First-principles data

1. Zn4SbSe2Br (I-42m, tetragonal): r2SCAN meta-GGA energy relative to competing phases 43 meV/atom
2. CaAgBi (Pnma): r²SCAN+rVV10 energy relative to competing phases 10 meV/atom, DOS at the Fermi level 0.00 per eV per atom
3. K3Mg2Mn4Zn6P9 (Cm, monoclinic): r2SCAN meta-GGA energy relative to competing phases 32 meV/atom
4. V2Au3P3 (C2/m, monoclinic): r²SCAN+rVV10 energy relative to competing phases 73 meV/atom, DOS at the Fermi level 0.28 per eV per atom
5. TaNbSb2 (C2/m, monoclinic): r²SCAN+rVV10 energy relative to competing phases 14 meV/atom, DOS at the Fermi level 0.31 per eV per atom
6. MoB2O6 (P1): r2SCAN meta-GGA energy relative to competing phases 41 meV/atom
7. Pb2PoS (R-3m, rhombohedral): r²SCAN+rVV10 energy relative to competing phases 75 meV/atom
8. CuMgCrTe3 (P3m1, trigonal): r²SCAN+rVV10 energy relative to competing phases 82 meV/atom
9. NiIrCl5 (P-3): r²SCAN+U+rVV10 energy relative to competing phases 1 meV/atom
10. Ni3GeO5 (R-3m, rhombohedral): r²SCAN+U energy relative to competing phases 1 meV/atom
11. NbFe2Au7 (P4/nmm, tetragonal): r2SCAN meta-GGA energy relative to competing phases 4 meV/atom
12. ThTi6N2 (P-421m, tetragonal): r2SCAN meta-GGA energy relative to competing phases 18 meV/atom, DOS at the Fermi level 0.42 per eV per atom
13. NbVS3 (P-3c1, trigonal): r²SCAN+rVV10 energy relative to competing phases 11 meV/atom, DOS at the Fermi level 0.02 per eV per atom
14. SbAsTe3 (C2/m): r²SCAN+rVV10 energy relative to competing phases -2 meV/atom
15. WRh3As5 (P21, monoclinic): r²SCAN+rVV10 energy relative to competing phases 104 meV/atom, DOS at the Fermi level 0.35 per eV per atom
16. SbB2O3F3 (P-1, triclinic): r²SCAN+rVV10 energy relative to competing phases 24 meV/atom